DFT results

At the r²SCAN+rVV10 level, wurtzite GaN with Ca on 16.7% of the cation sites and Hf on 16.7% of the cation sites ((0001) film at 0% biaxial strain, one quasi-random Ga32Ca8Hf8N48 cell, uniform polarization reversal through the layered hexagonal structure) shows a mean travel of the anions relative to the cations of 1.205 Å and an effective charge of an anion over its travel of -3.04 e.

According to DFT-r2SCAN, the 12 Zn atoms in a-InGaZnO (In:Ga:Zn = 4:1:1) (defect-free quenched configuration #5) (remark: not checked against measurements; a learned potential made the glass) has a mean initial-state Zn 1s binding-energy shift (of the 6 bonded to 4 O, relative to the mean of all) of 0.07 eV and a mean initial-state Zn 1s binding-energy shift (of the 6 bonded to 5 O, relative to the mean of all) of -0.07 eV.

At the HSE06 on r²SCAN+rVV10 geometries level, rock salt Al0.67Sc0.33N with Ti on 8.33% of the cation sites and C on 8.33% of the anion sites (stress-free, one quasi-random Al28Sc16Ti4C4N44 cell) (remark: the same calculation in r2SCAN+rVV10 missed its lab check; sensitive to the k-mesh or electronic state) shows an energy relative to the wurtzite phase of 74.9 meV per formula unit.

At the harmonic transition-state theory on rev-vdW-DF2 level, the reaction Ti(CH3CH(CH3)OH)(NH2)* → Ti(NH2)* + CH3CH(CH3)OH* on N/Ti-terminated TiN(100) (remark: this method missed its lab check on barriers; only an estimate, as no saddle converged) shows a log10 of the forward rate constant in s⁻¹ (200 °C) of 7.4, a log10 of the forward rate constant in s⁻¹ (300 °C) of 8.3 and a log10 of the forward rate constant in s⁻¹ (400 °C) of 8.9.

At the transition-state theory on r²SCAN+rVV10 level, one triplet O2 molecule in a-ZrSiO4 (remark: not checked against measurements; a learned potential made the glass; the search can miss sites where the gas takes an electron or reacts; uncertain by an order of magnitude or more; a real film may be far more permeable; in some cells a lower path may be missing) shows a log10 of the permeability in mol/(m s Pa) (dilute gas, 25 °C, median over 5 cells) of -50.1, a log10 of the permeability in mol/(m s Pa) (dilute gas, 200 °C, median over 5 cells) of -37.3, a log10 of the permeability in mol/(m s Pa) (dilute gas, 400 °C, median over 5 cells) of -30.8 and a log10 of the permeability in mol/(m s Pa) (dilute gas, 900 °C, median over 5 cells) of -24.1.

At the r²SCAN ΔSCF on r²SCAN+rVV10 geometries level, a C atom (in CH3O; bonded to 3 H and O) of reacted MeOH (split into CH3O (on Al) and H (on O)) on bare amorphous Al2O3 substrate (coverage = 0.90/nm2) (remark: one small patch, and a learned potential made the glass; other products may be lower) shows a core-level C 1s binding energy (from the vacuum level of the adsorbate-free surface, calibrated to one measured line) of 291.76 eV.

According to scalar-relativistic r²SCAN, an isolated pair of neutral Hf and Hg atoms (lowest electronic state found, positive if the Hg end is positive) has a dipole moment (2.8 Å apart) of -0.23 D.

According to DFT-r2SCAN, an O atom (bonded to 1 In and 3 Zn; 3.55 Å from the defect) at an O vacancy (charge +2; the missing O was bonded to 1 In, 1 Ga and 2 Zn; nearest metals Zn at 2.1 Å, Zn at 2.3 Å, In at 2.4 Å, Ga at 2.4 Å and Zn at 3.3 Å) in a-InGaZnO (In:Ga:Zn = 2:1:3) (remark: such values missed their lab check; a learned potential made the glass) has a quadrupole coupling C_Q of ¹⁷O of -3.20 MHz and a field-gradient asymmetry η of 0.31.